* MgSi (Cmcm): r2SCAN compression modulus 68 GPa
* Fe2Sn (Pnma): r2SCAN mean Bader basin volume V_Bader of Fe 13.1 Å³, mean Bader basin volume V_Bader of Sn 18.9 Å³
* Ti2AuSi2 (P4/mbm): r2SCAN Ti 3d orbital occupancy per atom 3.1, DOS-weighted average of E − E_F over occupied Ti 3d states -2.13 eV, Au 5d orbital occupancy per atom 9.5, DOS-weighted average of E − E_F over occupied Au 5d states -6.13 eV, Si 3p orbital occupancy per atom 3.1, DOS-weighted average of E − E_F over occupied Si 3p states -4.44 eV
* TaCrB3 (Cmcm): r2SCAN elastic tensor component C11 485 GPa, elastic tensor component C12 140 GPa, elastic tensor component C13 139 GPa, elastic tensor component C22 547 GPa, elastic tensor component C23 74.6 GPa, elastic tensor component C33 603 GPa
* Li2Sn(OH)6·2H2O (P21/c): r2SCAN G-modulus 18.9 GPa, modulus of elasticity in tension 48.2 GPa, Poisson's ratio 0.27, D_calc 2.61 g/cm3, bulk modulus B 33.8 GPa, universal anisotropy index A^U 0.42
* SrPtS3 (Pnma): HSE06 calculated E_g^dir 1.81 eV, calculated band gap with SOC 1.38 eV, calculated SOC-corrected minimum direct gap 1.85 eV
* K3Na3PbCl8 (R-3m): r²SCAN+rVV10 electron DOS mass m_de 1.1 m₀, N_C (300 K) 2.9e+19 per cm³, energy of the next conduction band above the lowest one 0.65 eV, hole effective mass 3.4 m₀, DOS effective mass m*_DOS (holes) 9.5 m₀, effective density of states in the valence band at 300 K 7.4e+20 per cm³
* Sc3Nb2WC6 (C2/m): r2SCAN mean net atomic charge of Sc from Bader analysis 1.72 e, mean net atomic charge of Nb from Bader analysis 1.94 e, mean net atomic charge of W from Bader analysis 1.85 e, mean net atomic charge of C from Bader analysis -1.81 e
* Ca3Rh2Ag (P4/mmm): r2SCAN ω_p 4.80 eV, rms electron group velocity at E_F 6.95 ×10⁵ m/s, resistivity–mean free path product (ρλ) 15.6 ×10⁻¹⁶ Ω m², smallest principal plasma frequency 4.06 eV, maximum Drude plasma frequency 5.13 eV, ρλ product along the best axis 13.4 ×10⁻¹⁶ Ω m²
* Ag5Co3F12 (P-62m): r²SCAN+U G-modulus 18.0 GPa, modulus of elasticity in tension 49.6 GPa, Poisson's ratio 0.38, D_calc 5.87 g/cm3, bulk modulus B 67.2 GPa, universal anisotropy index A^U 0.15
* Sr3ScCrO6 (R-3c): HSE06 largest magnitude of the magnetisation integrated over one Cr-centred atomic sphere 2.42 μ_B
* BaSiAs2 (I-42d): r²SCAN+rVV10 elastic tensor component C11 111 GPa, elastic tensor component C12 49.2 GPa, elastic tensor component C13 30.4 GPa, elastic tensor component C33 55.8 GPa, elastic tensor component C44 25.1 GPa, elastic tensor component C66 33.9 GPa